First-principles data

optB88-vdW run on beta-CSi (remark: doubtful: it includes the strain energy of another functional's geometry) finished: E − E(R3m) = -1.30 meV atom⁻¹